DFT results

HfZrMo4 (F-43m, cubic)
functional: PBEsol+DMFT
highest long-lived on-site d-electron moment in the paramagnetic (PM) phase: 0.065 μ_B
max. d-shell μ_inst: 1.771 μ_B
effective mass enhancement: 1.070

VZr2Se3S3 (P1, triclinic)
functional: PBEsol+DMFT
highest long-lived on-site d-electron moment in the paramagnetic (PM) phase: 1.128 μ_B
max. d-shell μ_inst: 1.971 μ_B
effective mass enhancement: 2.056

Rb2CrH5 (P4/mmm)
functional: PBEsol+DMFT
remark: not the ground state
highest long-lived on-site d-electron moment in the paramagnetic (PM) phase: 3.352 μ_B
max. d-shell μ_inst: 3.523 μ_B

Ti2NbIn (Cmmm)
functional: PBEsol+DMFT
highest long-lived on-site d-electron moment in the paramagnetic (PM) phase: 0.157 μ_B
max. d-shell μ_inst: 1.748 μ_B
effective mass enhancement: 1.165

Mn2CoZn (P4mm), +1.5% biaxial strain in the (100) plane, other dimensions held
functional: PBEsol+DMFT
highest long-lived on-site d-electron moment in the paramagnetic (PM) phase: 3.590 μ_B
max. d-shell μ_inst: 3.716 μ_B

VGaF6 (R-3, rhombohedral), ε_biax = +0.75% in the (0001) plane
functional: PBEsol+DMFT
highest long-lived on-site d-electron moment in the paramagnetic (PM) phase: 1.968 μ_B
max. d-shell μ_inst: 2.081 μ_B

LaCoRh (Imma), on the lattice of LaIrRh
functional: PBEsol+DMFT
highest long-lived on-site d-electron moment in the paramagnetic (PM) phase: 0.782 μ_B
max. d-shell μ_inst: 1.639 μ_B
effective mass enhancement: 2.037

Cu2CrS4 (I-42m, tetragonal), at a pressure of 4 GPa
functional: PBEsol+DMFT
highest long-lived on-site d-electron moment in the paramagnetic (PM) phase: 0.034 μ_B
max. d-shell μ_inst: 1.847 μ_B